Simulation summary

transition-state theory on r2SCAN+rVV10 gives H2 adsorbed on a full inhibitor layer of acetic acid (bound by AcOH + OH* → C2H3O2* + H2O; 4.1 per nm²) on amorphous TiO$_{2}$ film surface with an areal OH density of 4.1/nm² (A = 1.46 nm² per cell) (remark: this method missed its lab check on layers' densities and losses; one patch of a glass that a learned potential made) a log10 of the rate constant for non-dissociative desorption in s⁻¹ at 350 °C of 13.0 and a log10 of the rate constant for non-dissociative desorption in s⁻¹ at 450 °C of 13.0.
transition-state theory on optB88-vdW//r2SCAN+rVV10 predicts that WF6 adsorbed on a full inhibitor layer of acetylacetone (enol) (bound by Hacac + NH2* → C5H7O2* + NH3; 3.4 per nm²) on NH$_{2}$/NH-terminated amorphous Si$_{3}$N$_{4}$ (4.3 NH$_{2}$/nm², 4.3 NH/nm²) (A = 1.16 nm² per cell) (remark: not checked against measurements; one patch of a glass that a learned potential made; the slab has a lower form; with estimated vibrations) has a log10 of the rate constant for non-dissociative desorption in s⁻¹ at 250 °C of 12.5.
transition-state theory on ωB97M-V//r2SCAN+rVV10 predicts that bis(ethylcyclopentadienyl)ruthenium adsorbed on a full inhibitor layer of hexamethyldisilazane (bound by SiMe3(NHSiMe3) + H* → SiC3H9* + SiC3H11N; 2.8 per nm²) on amorphous SiO2 with 4.1 OH per nm² (1.45 nm² cell) (remark: not checked against measurements; one patch of a glass that a learned potential made; the slab has a lower form; with estimated vibrations) has a log10 of the rate constant for non-dissociative desorption in s⁻¹ at 150 °C of 10.7, a log10 of the rate constant for non-dissociative desorption in s⁻¹ at 250 °C of 12.1 and a log10 of the rate constant for non-dissociative desorption in s⁻¹ at 350 °C of 13.1.
transition-state theory on optB88-vdW//r2SCAN+rVV10 predicts that methylsilane adsorbed on hydrogen-terminated silicon (110) surface with one H atom on each topmost Si (A = 1.25 nm² per cell) (remark: not checked against measurements) has a log10 of the rate constant for non-dissociative desorption in s⁻¹ at 150 °C of 12.3, a log10 of the rate constant for non-dissociative desorption in s⁻¹ at 250 °C of 12.7, a log10 of the rate constant for non-dissociative desorption in s⁻¹ at 350 °C of 13.0 and a log10 of the rate constant for non-dissociative desorption in s⁻¹ at 450 °C of 13.2.
transition-state theory on optB88-vdW//r2SCAN+rVV10 gives (cyclopentadienyl)tris(dimethylamido)hafnium adsorbed on a full inhibitor layer of pivalic acid (bound by tBuCOOH → C5H9O2* + ½ H2; 3.4 per nm²) on bare Cu(111) surface (A = 1.48 nm² per cell) (remark: not checked against measurements; with estimated vibrations) a log10 of the rate constant for non-dissociative desorption in s⁻¹ at 150 °C of 10.4 and a log10 of the rate constant for non-dissociative desorption in s⁻¹ at 250 °C of 12.1.
transition-state theory on r2SCAN+rVV10 predicts that a full inhibitor layer of aniline (bound by aniline → aniline*) on amorphous HfO$_{2}$ surface with 6.7 F atoms per nm² (1.19 nm² slab cell, inhibitor loading 3.3 molecules/nm²) (remark: this method missed its lab check on layers' densities and losses; one patch of a glass that a learned potential made; the slab has a lower form) has a log10 of the rate constant for non-dissociative desorption in s⁻¹ at 150 °C of 6.6, a log10 of the rate constant for non-dissociative desorption in s⁻¹ at 250 °C of 8.7, a log10 of the rate constant for non-dissociative desorption in s⁻¹ at 350 °C of 10.1 and a log10 of the rate constant for non-dissociative desorption in s⁻¹ at 450 °C of 11.1.
transition-state theory on r2SCAN+rVV10 predicts that tetrakis(ethylmethylamido)hafnium adsorbed on a full inhibitor layer of bis(dimethylamino)dimethylsilane (bound by SiMe2(NMe2)2 → SiC6H17N2* + ½ H2; 1.9 per nm²) on bare Ru(0001) surface (A = 1.57 nm² per cell) (remark: not checked against measurements; with estimated vibrations) has a log10 of the rate constant for non-dissociative desorption in s⁻¹ at 150 °C of 11.9.
transition-state theory on ωB97M-V//r2SCAN+rVV10 gives an inhibitor layer of pyridine (bound by pyridine → pyridine*) on hydroxylated m-ZrO$_{2}$(-111), bridging OH coverage 4.5 nm⁻² (1.33 nm² slab cell, inhibitor loading 0.8 molecules/nm²) (remark: r2SCAN+rVV10 missed its lab check on layers' densities and losses; this layer may not form) a log10 of the rate constant for non-dissociative desorption in s⁻¹ at 150 °C of 3.5, a log10 of the rate constant for non-dissociative desorption in s⁻¹ at 250 °C of 6.1, a log10 of the rate constant for non-dissociative desorption in s⁻¹ at 350 °C of 7.8 and a log10 of the rate constant for non-dissociative desorption in s⁻¹ at 450 °C of 9.0.
transition-state theory on r2SCAN+rVV10 predicts that Mo(CO)6 adsorbed on a full inhibitor layer of iodoethane (bound by EtI → C2H4* + I* + ½ H2; 2.7 per nm²) on bare W(110) surface (A = 1.48 nm² per cell) (remark: not checked against measurements; with estimated vibrations) has a log10 of the rate constant for non-dissociative desorption in s⁻¹ at 150 °C of 12.2.
transition-state theory on r2SCAN+rVV10 predicts that (benzene)(1,3-cyclohexadiene)ruthenium adsorbed on a full inhibitor layer of acetylacetone (enol) (bound by Hacac → C5H7O2* + ½ H2; 3.4 per nm²), less one molecule per cell, on bare TiN(100) (1.78 nm² cell) (remark: not checked against measurements; its electronic state is in doubt; with estimated vibrations) has a log10 of the rate constant for non-dissociative desorption in s⁻¹ at 150 °C of 11.9.
transition-state theory on r2SCAN+rVV10 predicts that tetrakis(dimethylamido)hafnium adsorbed on a full inhibitor layer of aniline (bound by aniline → C6H6N* + H*; 4.5 per nm²) on clean C54-TiSi$_{2}$(001) (A = 1.57 nm² per cell) (remark: not checked against measurements; the slab has a lower form; with estimated vibrations) has a log10 of the rate constant for non-dissociative desorption in s⁻¹ at 150 °C of 12.7.
transition-state theory on ωB97M-V//r2SCAN+rVV10 predicts that tetrakis(dimethylamido)hafnium adsorbed on SiC (4H polytype, (0001) surface, one OH bound to each top Si) (A = 0.98 nm² per cell) (remark: not checked against measurements; on the hexagonally stacked one of this polytype's two terraces) has a log10 of the rate constant for non-dissociative desorption in s⁻¹ at 150 °C of 12.0.
transition-state theory on optB88-vdW//r2SCAN+rVV10 predicts that H2O adsorbed on a full inhibitor layer of 3-hexyne (bound by hexyne → C6H9* + ½ H2; 3.3 per nm²) on bare Mo(110) (1.54 nm² cell) (remark: r2SCAN+rVV10 missed its lab check on layers' densities and losses) has a log10 of the rate constant for non-dissociative desorption in s⁻¹ at 150 °C of 12.7.
transition-state theory on optB88-vdW//r2SCAN+rVV10 predicts that tricarbonyl(trimethylenemethane)ruthenium adsorbed on a full inhibitor layer of ethanol (bound by EtOH + OH* → C2H5O* + H2O; 5.4 per nm²) on amorphous Al$_{2}$O$_{3}$ film surface with an areal OH density of 7.2/nm² (A = 1.11 nm² per cell) (remark: not checked against measurements; one patch of a glass that a learned potential made; the slab has a lower form; with estimated vibrations) has a log10 of the rate constant for non-dissociative desorption in s⁻¹ at 150 °C of 9.9, a log10 of the rate constant for non-dissociative desorption in s⁻¹ at 250 °C of 11.4 and a log10 of the rate constant for non-dissociative desorption in s⁻¹ at 350 °C of 12.4.
transition-state theory on HSE06-D3(BJ)//r2SCAN+rVV10 gives MoO2Cl2 adsorbed on a full inhibitor layer of (dimethylamino)trimethylsilane (bound by SiMe3(NMe2) + H* → SiC3H9* + C2H7N; 2.5 per nm²) on amorphous Si$_{2}$N$_{2}$O surface model with NH$_{2}$, OH and NH groups at respective areal densities of 1.7, 3.4 and 3.4 nm⁻² (A = 1.18 nm² per cell) (remark: not checked against measurements; one patch of a glass that a learned potential made; the slab has a lower form; with estimated vibrations) a log10 of the rate constant for non-dissociative desorption in s⁻¹ at 250 °C of 12.4.
transition-state theory on r2SCAN+rVV10 predicts that tetrakis(dimethylamido)hafnium adsorbed on a full inhibitor layer of butylphosphonic acid (bound by BuPO3H2 + OH* → PC4H10O3* + H2O; 4.7 per nm²) on amorphous Ta$_{2}$O$_{5}$ film surface with an areal OH density of 4.7/nm² (A = 1.27 nm² per cell) (remark: not checked against measurements; one patch of a glass that a learned potential made; the slab has a lower form; with estimated vibrations) has a log10 of the rate constant for non-dissociative desorption in s⁻¹ at 150 °C of 11.8.